compound; symmetry; theory; remark; result
C13H10BrNO; P-1, No. 2; r²SCAN+rVV10; -; "hole mass (at 12° from [111]) 5.6 m_e; hole mass (at 3° from a) 6.6 m_e; hole mass (at 25° from b) 33 m_e"
ZnIrLa2; Amm2, No. 38; r2SCAN; -; "interband ε2 (3 eV) 15; interband ε2 (5 eV) 6.7"
C15H15NO; P2_1, No. 4; r²SCAN+rVV10; -; "electron density of states mass 4.2 m_e; effective density of conduction states at 300 K 2.1e+20 per cm³; distance to the next conduction band 0.00 eV; hole mass 13 m_e; hole density of states mass 12 m_e; effective density of valence states at 300 K 1e+21 per cm³"
CeHIBr; P-3m1, No. 164; r²SCAN+rVV10; -; "electrons per atom (filled shells, Ce 5d) 1.8; electrons per atom (filled shells, Ce 4f) 1.2; band centre from the valence band top (filled shells, Ce 4f) -0.26 eV; electrons per atom (filled shells, H 1s) 1.2; band centre from the valence band top (filled shells, H 1s) -3.32 eV; electrons per atom (filled shells, I 5p) 5.2"
Sn2Au2PtGe2; C2/m, No. 12; r2SCAN; -; "plasma frequency 5.83 eV; rms Fermi velocity 9.07 ×10⁵ m/s; resistivity times mean free path 14.0 ×10⁻¹⁶ Ω m²; lowest plasma frequency 4.69 eV; highest plasma frequency 7.04 eV; resistivity times mean free path along best axis 10.4 ×10⁻¹⁶ Ω m²"
Pd8Ti2Zr; C2/m, No. 12; r2SCAN; -; "reflectance (450 nm) 53 %; reflectance (550 nm) 53 %; reflectance (633 nm) 53 %; reflectance (650 nm) 53 %"
In3PtY8; P6_3mc, No. 186; r2SCAN; -; "mean Bader charge (Y) 1.36 e; mean Bader charge (Pt) -3.46 e; mean Bader charge (In) -2.48 e"
Zn2Ni9Co; P4/mmm, No. 123; r2SCAN; -; "absorption of a small sphere in water (400 to 700 nm) 16 μm²/μm³; absorption of a small sphere in water (700 to 1350 nm) 3.1 μm²/μm³"
Sc8SiTe4Se3; R-3m, No. 166; r2SCAN; -; "wavelength (dip in reflectance) 460 nm; reflectance (dip in reflectance) 26 %"
SnInAu6; P4/mmm, No. 123; r2SCAN; -; states at the Fermi level 0.29 per eV per atom
Al2Au2Ce; P4/nmm, No. 129; r2SCAN; -; states at Fermi level with spin-orbit coupling 0.56 per eV per atom
BaTiSiO5; C2/c; r2SCAN; -; "nearest neighbours (Si–O) 1.65 Å; nearest neighbours (Ti–O) 1.87 Å; nearest neighbours (Ba–O) 2.57 Å"
C12H14N4O2; P2_1/c, No. 14; HSE06; -; "computed least direct gap 4.20 eV; computed band gap with spin-orbit coupling 4.13 eV"
ZrScSr2O6; P2_1/c, No. 14; r2SCAN; -; "log moment slope with log volume 0.36; hydrostatic bulk modulus 140 GPa"
Ba5Rh2Ag; I4/mcm; r2SCAN; -; "elastic constant (C11) 33.9 GPa; elastic constant (C12) 15.8 GPa; elastic constant (C13) 18.1 GPa; elastic constant (C33) 25.7 GPa; elastic constant (C44) 5.9 GPa; elastic constant (C66) 5.2 GPa"
Na5Ti2F13; C2/m; r²SCAN shifted to the HSE06 gap; -; "refractive index at 589 nm (at 25° from c) 1.50; refractive index at 589 nm (at 32° from a) 1.51; refractive index at 589 nm (along b) 1.52"
Cu2ZnGeSe2S2; Pmn21; r2SCAN; -; "electron density of states mass 0.14 m_e; effective density of conduction states at 300 K 1.3e+18 per cm³; distance to the next conduction band 0.38 eV; hole mass 0.67 m_e; hole density of states mass 0.89 m_e; effective density of valence states at 300 K 2.1e+19 per cm³"
Mg8RhIn5; I-4; r2SCAN; -; "reflectance (450 nm) 78 %; reflectance (550 nm) 79 %; reflectance (633 nm) 79 %; reflectance (650 nm) 79 %"
Co2AsP; Pmn2_1, No. 31; r2SCAN; -; energy of formation -0.33 eV/atom
CdO; Pm-3m; r2SCAN; elastically unstable; "elastic constant (C11) 353 GPa; elastic constant (C12) 55.6 GPa; elastic constant (C44) -28.9 GPa"
YPmCl3; C2/m, No. 12; r²SCAN+rVV10; -; distance to the next valence band 0.17 eV
Tl2Cr2TeSe6; C2/m; r²SCAN+rVV10; -; magnetisation 0.24 T
SnPuLiCl6; P-31c, No. 163; HSE06; -; computed band gap 3.30 eV
Zn2Pd2Zr; C2/m, No. 12; r2SCAN; -; bulk modulus 143 GPa